Calculated properties

monoclinic KTlO (potassium thallium oxide) (No. 12); r²SCAN; hole mass (at 23° from [101]) 1.0 m_e; hole mass (along b) 2.2 m_e; hole mass (at 17° from [10−1]) 2.8 m_e
K2AgPSe4 (Fddd); r²SCAN+rVV10; hole mass (along a) 0.69 m_e; hole mass (along b) 2.0 m_e; hole mass (along c) 3.0 m_e
monoclinic Ca$_{6}$Co$_{3}$FeO$_{12}$ (calcium cobalt iron oxide) (No. 5); r²SCAN+U; hole mass (along [101]) 2.0 m_e; hole mass (at 18° from [10−1]) 5.2 m_e; hole mass (along b) 28 m_e
triclinic C$_{5}$H$_{5}$O$_{3}$N (No. 2); r²SCAN+rVV10; hole mass (at 14° from [1−10]) 2.3 m_e; hole mass (at 13° from [110]) 12 m_e; hole mass (at 8° from c) 23 m_e
Cs3NbTe2S2 (Fmm2); r²SCAN+rVV10; hole mass (along b) 1.0 m_e; hole mass (along c) 1.6 m_e
AgSb3S5 (C2/m); r²SCAN; hole mass (along b) 0.32 m_e; hole mass (at 2° from the normal to the bc plane) 0.45 m_e; hole mass (at 2° from c) 0.73 m_e
USm6S12 (R-3, no. 148); r²SCAN+rVV10; hole mass (in the ab plane) 3.2 m_e; hole mass (along c) 6.7 m_e
triclinic C$_{11}$H$_{14}$N$_{4}$O$_{7}$ (No. 2); r²SCAN+rVV10; hole mass (along a) 2.8 m_e
tetragonal NaMnScF$_{6}$ (sodium manganese scandium fluoride) (No. 102); r²SCAN+U; hole mass (in the ab plane) 6.4 m_e
hexagonal CsCa(CO$_{3}$)F (No. 189); r²SCAN; hole mass (in the ab plane) 5.2 m_e; hole mass (along c) 21 m_e
C20H10F10 (P-1); r²SCAN+rVV10; hole mass (at 10° from b) 0.98 m_e; hole mass (at 11° from the normal to the ab plane) 5.6 m_e
rhombohedral Cu$_{3}$PuSe$_{3}$ (copper plutonium selenide) (No. 148); r²SCAN; hole mass (in the ab plane) 0.38 m_e; hole mass (along c) 0.83 m_e
monoclinic MgRhF$_{6}$ (magnesium rhodium fluoride) (No. 12); r²SCAN+rVV10; hole mass (at 9° from [10−1]) 15 m_e; hole mass (at 9° from [101]) 19 m_e; hole mass (along b) 27 m_e
triclinic Mg$_{3}$FeO$_{4}$ (magnesium iron oxide) (No. 2); r²SCAN+U; hole mass (at 22° from a) 14 m_e; hole mass (at 18° from [1−10]) 20 m_e
orthorhombic ordered CsBr$_{0.75}$Cl$_{0.25}$ (No. 65); r²SCAN+rVV10; hole mass (along c) 5.0 m_e; hole mass (along b) 6.0 m_e; hole mass (along a) 6.3 m_e
Fr5CuO2Te (P4/mmm); r²SCAN+rVV10; hole mass (in the ab plane) 1.7 m_e
trigonal RbLiTcCl$_{6}$ (rubidium lithium technetium chloride) (No. 163); r²SCAN+rVV10; hole mass (in the ab plane) 7.7 m_e; hole mass (along c) 14 m_e
orthorhombic Tb$_{2}$TeSe$_{2}$ (No. 71); r²SCAN+rVV10; hole mass (along c) 0.35 m_e; hole mass (along a) 0.43 m_e; hole mass (along b) 1.6 m_e
trigonal KPbGaF$_{6}$ (potassium lead gallium fluoride) (No. 149); r²SCAN; hole mass (in the ab plane) 5.3 m_e; hole mass (along c) 33 m_e
orthorhombic BaSbO(BO$_{3}$) (No. 62); r²SCAN; hole mass (along b) 0.82 m_e; hole mass (along a) 12 m_e; hole mass (along c) 24 m_e
triclinic K$_{2}$B$_{10}$O$_{14}$(OH)$_{4}$·H$_{2}$O (No. 2); r²SCAN; hole mass (at 18° from [11−1]) 10 m_e; hole mass (at 20° from [111]) 11 m_e; hole mass (at 23° from [1−1−1]) 18 m_e
hexagonal Li$_{2}$Ca$_{2}$BiSb (lithium calcium bismuth antimonide) (No. 187); r²SCAN+rVV10; hole mass (in the ab plane) 0.58 m_e; hole mass (along c) 0.087 m_e
monoclinic Li$_{3}$Fe$_{4}$CrO$_{8}$ (lithium iron chromium oxide) (No. 12); r²SCAN+U; hole mass (at 3° from a) 1.1 m_e; hole mass (along b) 3.5 m_e; hole mass (at 3° from the normal to the ab plane) 14 m_e
Li2AgTiF8 (Cmmm); r²SCAN; hole mass (along a) 1.5 m_e; hole mass (along c) 24 m_e